We ran r²SCAN on bismuth incorporated on the manganese sublattice (BiMn) in A-site-ordered perovskite CaCu<sub>3</sub>Mn<sub>4</sub>O<sub>12</sub> (1 in 8) (remark: doubtful: the moment doesn't fit the electron count, so bands are partly filled on this k-mesh) and found that its calculated HOMO-LUMO energy gap ΔE<sub>HL</sub> is 0.000 eV.

We ran PBE0 on the neutral thallium vacancy (VTl) in cubic perovskite F<sub>3</sub>MgTl (40-atom cell) and found that its calculated HOMO-LUMO energy gap ΔE<sub>HL</sub> is 0.000 eV.